DFT results

- Si2GeSn (Imm2), Sb_Sn, substituted fraction x = 1/8: DFT (r2SCAN) density of electronic states g(E) within roughly 0.4 eV on either side of the Fermi level 0.182 states/eV per atom
- SnTeS4 (C2/m): SG4 electron effective mass m* 0.51 m_e
- Pd2CuAl3 (P-3m1), neutral V_Al (14-fold site), 36-atom supercell, referenced to the pure elements: SevenNet-l3i5 (machine-learned potential) formation enthalpy 1.04 eV
- VW2(001) (I4/mmm), slab thickness = 4.6 Å: DFT (r2SCAN) avg. NN distance r_NN 2.512 angstrom, distance between the top and bottom atomic planes of the slab 2.504 angstrom, closest atom–atom distance 2.504 angstrom
- CsPdCl3 (Ibam): WC (remark: doubtful: it includes the strain energy of another functional's geometry) ΔH_f -1.15 eV/atom
- VB2, (10-11) surface slab, thickness ~8 Å, Ti replacing the outermost V atoms: DFT (PBEsol) density of electronic states g(E) within roughly 0.2 eV on either side of the Fermi level 0.299 states/eV per atom
- Sc5Pt4Ga(110) (P4/mmm), slab thickness = 4.6 Å: vdW-DF-C09 work function φ 3.36 eV
- CoPtSe4 (P2/m), 2D form, 2-layer-thick film: DFT (PBEsol) work function φ 5.39 eV
- Ca2Cu4ZnGa3 (P-4m2): r²SCAN+D4 density of electronic states g(E) within roughly 0.4 eV on either side of the Fermi level 0.443 states/eV per atom
- Ta2Nb2Mn (I4/mmm), (001) surface, 8.1 Å film: DFT (PBEsol) density of electronic states g(E) within roughly 0.2 eV on either side of the Fermi level 1.389 states/eV per atom
- Zr4C2SbS (P-6m2): DFT (r2SCAN) unit cell dimension a 3.439 angstrom, lattice parameter c 13.10 angstrom
- HfZr2Se6 (P-31m): r²SCAN+D3(BJ) unit cell dimension a 6.533 angstrom, lattice parameter c 6.181 angstrom
- Co5Si (P4/mmm): DFT (PBEsol) v_t (polycrystal) 3.533 km/s, Debye characteristic temperature from elastic data 538.6 K
- Hf6CuTe2 (P-62m): DFT (r2SCAN) density of electronic states g(E) within roughly 0.2 eV on either side of the Fermi level 0.417 states/eV per atom
- Ta4RhGa (I422): hybrid DFT (HSE06) density of electronic states g(E) within roughly 0.4 eV on either side of the Fermi level 0.704 states/eV per atom
- InGaS2 (Cm): rev-vdW-DF2 (remark: doubtful: it relaxed to a cell whose proportions differ from the given one's by over 8%) lowest optical phonon frequency at Γ (imaginary shown as negative) 78.43 cm⁻¹
- HfPtSi (Pnma), Al_Pt, substituted fraction x = 1/8: PET-OMat-S (machine-learned potential) ΔE_sub 1.75 eV
- Hf5Te4 (I4/m): DFT (r2SCAN) unit cell dimension a 10.72 angstrom, lattice parameter c 3.791 angstrom, density 10.70 g/cm³, avg. NN distance r_NN 2.925 angstrom, closest atom–atom distance 2.904 angstrom
- SnGeTe2S2 (C2): DFT (r2SCAN) hole eff. mass (directional harmonic avg.) 0.984 m_e, ΔH_mix relative to SnGeS4 (I-4) and SnGeTe4 (I-4) 17.66 meV atom⁻¹
- PbGe2Br6 (C2/m), sheet, 3 layers: rVV10 VBM depth below vacuum 6.73 eV
- Ga5As4Sb (I-4m2), (100) surface, 4.1 Å film: r²SCAN+D3(BJ) (remark: doubtful: it includes the strain energy of another functional's geometry) surface energy σ 0.65 J/m2
- CsUAuSe3(110) (Cmcm), slab thickness = 4.0 Å: DFT (r2SCAN) (remark: doubtful: it includes the strain energy of another functional's geometry) surface energy σ 0.51 J/m2
- CoPS(010) (P2_1/c), slab thickness = 10.7 Å: DFT (r2SCAN) avg. NN distance r_NN 2.152 angstrom, distance between the top and bottom atomic planes of the slab 9.532 angstrom, closest atom–atom distance 2.114 angstrom
- Ba2CoMoO6 (Fm-3m), Nb substituting for Mo, 1 in 4: DFT (PBEsol) density of electronic states g(E) within roughly 0.4 eV on either side of the Fermi level 0.353 states/eV per atom, spin polarization around the Fermi energy -76.28 %, net μ_spin per cell 12.94 μB, largest on-site spin moment 2.682 μB